Simulation summary

Calculations on AsNdTe [#62] with r2SCANh yield a density of 7.02 g/cm³ and a ΔE vs. competing phases of -56 meV/atom. Calculations on Ga₂LiNaO₁₂Si₄ [#5] with HSE yield a calculated Eg^dir of 6.70 eV. Calculations on orthorhombic perovskite MoO₃Sr [#74] with r²SCAN yield a net magnetic moment μ of 0.00 μ_B/atom. With r²SCAN, we obtain for NiRh3B3 [R-3] a net magnetic moment μ of 0.00 μ_B/atom. Calculations on Al₈Mn₄Tb [#139] with r²SCAN yield a K0 of 96 GPa. Calculations on OZn₂Zr₃ [#213] with revTPSS yield a V/N of 15.9 Å3/atom. With r²SCAN, we obtain for the (121) surface plane of Er₂Ga₅Rh₃ [#72] an electron work function of 3.37 eV. With r²SCAN, we obtain for CNb₃ [#59] a density of 7.89 g/cm³, a ΔE vs. competing phases of 80 meV/atom, a cohesive energy of the solid of 7.07 eV atom⁻¹ and a total density of states (TDOS) at EF of 0.47 per eV per atom. Calculations on HgPd₉Zr₂ [#123] with r²SCAN yield an E_f of -0.66 eV atom⁻¹. With r²SCAN, we obtain for Al₃FeMn₂ [#123] a formation energy of the most stable exchange antisite pair of 0.31 eV. With r²SCAN, we obtain for CuPt [#123] a K0 of 215 GPa. With r²SCAN, we obtain for La₄O₁₈Si₅W [#1] an E_f of -3.17 eV atom⁻¹.